{"formula": "diamond cubic Si", "sg": "Fd-3m", "case": "interstitial N next to interstitial O, charge 0, spin 1/2, about Cs symmetry, nucleus: Si with 4 Si at 2.34 to 2.36 Å, 3.78 Å from the atom with the most spin, mean of 2 alike", "xc": "DD-PBE0 on HSE06 geometries", "remark": "this charge is never the stable one", "local spin population from Voronoi analysis [electrons]": 0.031}
{"formula": "monoclinic HfO2", "sg": "P21/c", "case": "interstitial Ti, charge +1, spin 1/2, about Ci symmetry, nucleus: Hf with 7 O at 2.03 to 2.25 Å, 4.95 Å from the atom with the most spin, mean of 2 alike", "xc": "DD-PBE0 on HSE06 geometries", "local spin population from Voronoi analysis [electrons]": 0.002}
{"formula": "α-quartz SiO2", "sg": "P3221", "case": "P-for-Si substitution, charge 0, spin 1/2, about C2 symmetry, nucleus: Si with 4 O at 1.60 to 1.63 Å, 3.06 Å from the atom with the most spin, mean of 2 alike", "xc": "DD-PBE0 on HSE06 geometries", "remark": "this charge is never the stable one", "local spin population from Voronoi analysis [electrons]": 0.001}
{"formula": "4H-SiC", "case": "vacancy-Mg pair (Vac_C–Mg_Si), 4H polytype, charge -1, spin 1/2, on the hexagonal site of C and the quasi-cubic site of Si, about Cs symmetry, nucleus: Si with 4 C at 1.88 to 1.89 Å, 3.03 Å from the atom with the most spin, mean of 2 alike", "xc": "DD-PBE0 on HSE06 geometries", "local spin population from Voronoi analysis [electrons]": 0.017}
{"formula": "beta-Si3N4", "sg": "P63/m", "case": "O-C pair (O_i–C_N), charge 0, spin 1/2, on the N site with 3 Si at a mean 1.74 Å, about Cs symmetry, nucleus: Si with 3 N at 1.72 to 1.73 Å and 1 C at 1.89 Å, 2.54 Å from the atom with the most spin, mean of 2 alike", "xc": "r²SCAN on HSE06 geometries", "local spin population from Voronoi analysis [electrons]": 0.052}
{"formula": "bixbyite In2O3", "sg": "Ia-3", "case": "Co-for-In substitution, charge 0, spin 2, on the In site with 6 O at a mean 2.18 Å, about S6 symmetry, nucleus: Co with 6 O at 2.06 to 2.08 Å, part of the defect and with the most spin", "xc": "r²SCAN on HSE06 geometries", "local spin population from Voronoi analysis [electrons]": 3.104}